Formula & Space group & System & Functional & Remark & Result \\
\hline
ZrSiO$_{4}$ (zirconium(IV) silicate) & #141 & Si-site W & r²SCAN & the spin is unsure & number of unpaired electrons per defect of charge +2 0.0; number of unpaired electrons per defect of charge +1 1; number of unpaired electrons per defect of charge 0 2; number of unpaired electrons per defect of charge -1 3; number of unpaired electrons per defect of charge -3 1; number of unpaired electrons per defect of charge -4 0.0 \\
rhombohedral BaTiO3 & R3m & Au on Ti's site & r²SCAN & the spin is unsure & number of unpaired electrons per defect of charge +1 0.0; number of unpaired electrons per defect of charge 0 1; number of unpaired electrons per defect of charge -2 1; number of unpaired electrons per defect of charge -3 0.0; μ_Au in the PAW sphere at defect charge state q = 0 0.40 μ_B; μ_Au in the PAW sphere at defect charge state q = -2 0.52 μ_B \\
CdI2-type hafnium(IV) sulfide & - & Ni interstitial & r²SCAN+rVV10 & a lower state may be missing & number of unpaired electrons per defect of charge +2 2; number of unpaired electrons per defect of charge 0 0.0; μ_Ni in the PAW sphere at defect charge state q = +2 1.42 μ_B \\
Ga7AlAs8 & F-43m & Pb on Ga's site, an ordered alloy, on the 4a site with 4 As neighbours at a mean 2.46 Å & r²SCAN & - & number of unpaired electrons per defect of charge +1 0.0; number of unpaired electrons per defect of charge 0 1; μ_Pb in the PAW sphere at defect charge state q = 0 0.09 μ_B \\
sphalerite (zinc monosulfide) & - & B interstitial & r²SCAN & the spin is unsure; a lower state may be missing & number of unpaired electrons per defect of charge +3 0.0; number of unpaired electrons per defect of charge +1 0.0; number of unpaired electrons per defect of charge 0 1; number of unpaired electrons per defect of charge -1 0.0; μ_B in the PAW sphere at defect charge state q = 0 0.19 μ_B \\
cubic scandium sesquioxide & - & Ar interstitial & r²SCAN & the spin is unsure; a lower state may be missing & number of unpaired electrons per defect of charge 0 0.0; number of unpaired electrons per defect of charge -1 1; μ_Ar in the PAW sphere at defect charge state q = -1 0.00 μ_B \\
galena (PbS) & Fm-3m & interstitial Mo & r²SCAN+rVV10 & the spin is unsure; a lower state may be missing & number of unpaired electrons per defect of charge +4 2; number of unpaired electrons per defect of charge +3 3; number of unpaired electrons per defect of charge +2 4; number of unpaired electrons per defect of charge +1 5; μ_Mo in the PAW sphere at defect charge state q = +4 1.49 μ_B; μ_Mo in the PAW sphere at defect charge state q = +3 2.06 μ_B \\
GaAl$_{3}$P$_{4}$ & #215 & Ga-site Pd, alloy with ordered site occupancies & r²SCAN & the spin is unsure & number of unpaired electrons per defect of charge +2 1; number of unpaired electrons per defect of charge -2 1; μ_Pd in the PAW sphere at defect charge state q = +2 0.23 μ_B; μ_Pd in the PAW sphere at defect charge state q = -2 0.37 μ_B \\
CuAu-ordered GaAlAs$_{2}$ & #115 & B interstitial, alloy with ordered site occupancies & r²SCAN & the spin is unsure; a lower state may be missing & number of unpaired electrons per defect of charge +1 0.0; number of unpaired electrons per defect of charge 0 1; number of unpaired electrons per defect of charge -1 0.0; μ_B in the PAW sphere at defect charge state q = 0 0.19 μ_B \\
HfZrO$_{4}$ (hafnium zirconate) & #2 & Zr-site Pd, alloy with ordered site occupancies & r²SCAN & the spin is unsure & number of unpaired electrons per defect of charge 0 0.0; number of unpaired electrons per defect of charge -1 1; number of unpaired electrons per defect of charge -2 0.0; number of unpaired electrons per defect of charge -3 1; number of unpaired electrons per defect of charge -4 0.0; μ_Pd in the PAW sphere at defect charge state q = -1 0.64 μ_B \\
hexagonal germanium(IV) oxide & - & Fe interstitial & r²SCAN & a lower state may be missing & number of unpaired electrons per defect of charge +3 5; number of unpaired electrons per defect of charge +2 4; number of unpaired electrons per defect of charge +1 3; μ_Fe in the PAW sphere at defect charge state q = +3 4.11 μ_B; μ_Fe in the PAW sphere at defect charge state q = +2 3.63 μ_B; μ_Fe in the PAW sphere at defect charge state q = +1 3.21 μ_B \\
Mg$_{3}$CdTe$_{4}$ & #215 & Ti interstitial, alloy with ordered site occupancies & r²SCAN+rVV10 & the spin is unsure; a lower state may be missing & number of unpaired electrons per defect of charge +3 1; number of unpaired electrons per defect of charge +2 2; number of unpaired electrons per defect of charge +1 3; number of unpaired electrons per defect of charge 0 2; μ_Ti in the PAW sphere at defect charge state q = +3 0.94 μ_B; μ_Ti in the PAW sphere at defect charge state q = +2 1.63 μ_B \\
magnesium aluminium oxide spinel & - & Al-site Ta & r²SCAN & the spin is unsure & number of unpaired electrons per defect of charge +2 0.0; number of unpaired electrons per defect of charge +1 1; number of unpaired electrons per defect of charge 0 2; number of unpaired electrons per defect of charge -1 3; μ_Ta in the PAW sphere at defect charge state q = +1 0.72 μ_B; μ_Ta in the PAW sphere at defect charge state q = 0 1.35 μ_B \\
B-diniobium pentoxide & #15 & Ar interstitial & r²SCAN & the spin is unsure; a lower state may be missing; the guest may have taken a host atom's site & number of unpaired electrons per defect of charge +3 1; number of unpaired electrons per defect of charge +2 0.0; μ_Ar in the PAW sphere at defect charge state q = +3 0.00 μ_B \\
GaAlSb2 & P-4m2 & Pt on Al's site, an ordered alloy & r²SCAN+rVV10 & the spin is unsure & number of unpaired electrons per defect of charge 0 1; number of unpaired electrons per defect of charge -2 1; μ_Pt in the PAW sphere at defect charge state q = -2 0.23 μ_B \\
In$_{3}$AlAs$_{4}$ & #215 & In-site Ag, alloy with ordered site occupancies & r²SCAN+rVV10 & the spin is unsure & number of unpaired electrons per defect of charge -1 1; number of unpaired electrons per defect of charge -2 0.0; μ_Ag in the PAW sphere at defect charge state q = -1 0.13 μ_B \\
B-ditantalum pentoxide & - & Ta-site Fe & r²SCAN & - & number of unpaired electrons per defect of charge +1 4; number of unpaired electrons per defect of charge 0 3; number of unpaired electrons per defect of charge -1 4; number of unpaired electrons per defect of charge -2 5; number of unpaired electrons per defect of charge -3 4; μ_Fe in the PAW sphere at defect charge state q = +1 2.16 μ_B \\
alpha-tellurium(IV) oxide & #92 & Te-site Pd & r²SCAN & the spin is unsure & number of unpaired electrons per defect of charge -3 1; number of unpaired electrons per defect of charge -4 0.0 \\
α-germanium(II) selenide & #62 & Ge-site Nb & r²SCAN+rVV10 & the spin is unsure & number of unpaired electrons per defect of charge +2 1; number of unpaired electrons per defect of charge +1 2; number of unpaired electrons per defect of charge 0 3; number of unpaired electrons per defect of charge -1 2; number of unpaired electrons per defect of charge -2 1; μ_Nb in the PAW sphere at defect charge state q = +2 0.81 μ_B \\
Pb$_{2}$ZrTiO$_{6}$ (lead zirconate titanate 50/50) & #160 & Zr-site Ni & r²SCAN & - & number of unpaired electrons per defect of charge 0 0.0; number of unpaired electrons per defect of charge -2 2; number of unpaired electrons per defect of charge -4 0.0 \\
3R-moly disulfide & - & S-site Br, 3a site, CN = 3 (Mo), d$_{avg}$ = 2.40 Å & r²SCAN+rVV10 & the spin is unsure & number of unpaired electrons per defect of charge +1 0.0; number of unpaired electrons per defect of charge 0 1; number of unpaired electrons per defect of charge -1 2; μ_Br in the PAW sphere at defect charge state q = 0 0.05 μ_B; μ_Br in the PAW sphere at defect charge state q = -1 0.09 μ_B \\
ScAl$_{7}$N$_{8}$ & #8 & Pd interstitial, alloy with ordered site occupancies & r²SCAN & the spin is unsure; a lower state may be missing & number of unpaired electrons per defect of charge +4 0.0; number of unpaired electrons per defect of charge +3 1; number of unpaired electrons per defect of charge +2 2; number of unpaired electrons per defect of charge +1 1; number of unpaired electrons per defect of charge 0 0.0; number of unpaired electrons per defect of charge -1 1 \\